Calculated properties

| compound | symmetry | theory | shear modulus [GPa] | Young's modulus [GPa] | expt. |
|---|---|---|---|---|---|
| Li2CdSnTe4 | I-4 | r²SCAN | 11 | 28 | - |
| Ni3Si | Pm-3n | r²SCAN | 67 | 183 | Ni3Si (Pm-3m): Young's modulus = 139.3 GPa |